Cu2BiSbS2F4 in Amm2; PBEsol; cell volume per atom 17.1 Å3/atom
ordered Cd0.875Zn0.125Se0.125Te0.875 in R3m, -1% (0001) biaxial strain; PBEsol; cell volume per atom 32.4 Å3/atom